Computed values

r2SCAN predicts that Y<sub>4</sub>CuZn<sub>3</sub> in Im-3m has a magnetic moment per atom of 0.00 μB per atom.
r2SCAN predicts that Dy<sub>5</sub>Al<sub>3</sub>O<sub>12</sub> in Ia-3d (remark: 4f moments left out) has a magnetic moment per atom of 0.00 μB per atom.
PBEsol gives HgHfO<sub>3</sub> in Pnma a magnetic moment per atom of 0.00 μB per atom.
PBEsol predicts that Ti<sub>3</sub>Au<sub>4</sub>N<sub>2</sub> in P-3m1 has a magnetic moment per atom of 0.00 μB per atom.
r2SCAN predicts that Ni25RhPd5AuGe30BAs in Pm has a magnetic moment per atom of 0.00 μB per atom.
r2SCAN predicts that Ba<sub>3</sub>Sr<sub>4</sub>Ge<sub>13</sub> in Cmcm has a magnetic moment per atom of 0.00 μB per atom.
r2SCAN predicts that Pd<sub>2</sub>Sc<sub>2</sub>O<sub>7</sub> in Fd-3m has a magnetic moment per atom of 0.00 μB per atom.
r²SCAN+rVV10 predicts that Cs<sub>3</sub>MgCl<sub>5</sub> in I4/mcm has a magnetic moment per atom of 0.00 μB per atom.
r2SCAN predicts that Fe<sub>5</sub>GeSi<sub>2</sub> in Cmcm has a magnetic moment per atom of 0.00 μB per atom.
r²SCAN+U predicts that cobalt sesquioxide (Co<sub>2</sub>O<sub>3</sub>) in C2/m has a magnetic moment per atom of 0.00 μB per atom.
r2SCAN predicts that HfZrO4 in Pban has a magnetic moment per atom of 0.00 μB per atom.
r2SCAN gives B2 HfRh a magnetic moment per atom of 0.00 μB per atom.